Computed values

Crystal; System; Functional; Remark; Result
Si vacancy near the interface of a Hf₀.₅Zr₀.₅O₂/SiO₂ stack on Si(001); 4-fold Si-coordinated site in Si, 7.2 Å away from interface 1, where the upper Si(001) face meets SiO₂; HISS; "one site in one model; the defect moves or rebonds away from this site; the same calculation in HSE06 missed its lab check"; transition level above valence band of Si (-1/-2) 1.34 eV
Si monovacancy near the interface between Si₄O₅N₂ and Si(001); 3.4 Å on the Si side of interface 1, site bonded to 4 Si atoms; TASK; "one site in one model; a nearby site is lower; a lower state of another sort isn't counted; not converged with the cell's size; the same calculation in HSE06 missed its lab check"; transition level above valence band of Si (-1/-2) 0.99 eV
V_O near the interfaces of a HfO₂/SiO₂ bilayer on Si(001); 1.8 Å inside the amorphous HfO₂ layer from interface 3 (second SiO₂/HfO₂ boundary), 3 Hf neighbours bonded; HISS; "one site in one model; a lower structure may be missing; the same calculation in HSE06 missed its lab check"; transition level above valence band of Si (+2/+1) 1.02 eV
interstitial H near the interface of ZrO2/SiO2 on Si(001); 2.1 Å into the amorphous SiO2 from interface 2, the first interface of SiO2 with ZrO2, bonded to 1 O at charge +1, bonded to 1 Zr at charge -1; HISS; "one site in one model; the same calculation in HSE06 missed its lab check"; transition level above valence band of Si (+1/-1) 0.49 eV
Si DB (O_3 back-bonds) with added S near the SiO₂/Si(110) interface; z = 4.3 Å into amorphous SiO₂, with z = 0 at interface 2; TASK; "one site in one model; a lower structure may be missing; the same calculation in HSE06 missed its lab check"; transition level above valence band of Si (0/-1) 0.12 eV
N replacing Si near the interface of HfO₂ on Si(001); interface 1 (HfO₂ on the upper Si(001) face), 1.8 Å into the Si; TASK; "one site in one model; one charge is only metastable; includes a wider rearrangement of the stack; its rebonding leaves an atom further out short of a bond; the same calculation in HSE06 missed its lab check"; transition level above valence band of Si (-1/-2) 2.83 eV
N replacing Si near the interface of Si₃N₄ on Si(001); 4.3 angstroms inside the silicon from interface 1; r²SCAN; "one site in one model; the same calculation in HSE06 missed its lab check"; transition level above valence band of Si (+1/-1) 0.71 eV
As_Si substitution at a Si dangling-bond site with two N and one O neighbours, near the Si₂N₂O/Si(001) interface; z = 3.4 Å into amorphous Si₂N₂O, with z = 0 at interface 2; HSE06; "one site in one model; one charge is only metastable; this method missed its lab check"; transition level above valence band of Si (0/-1) 2.19 eV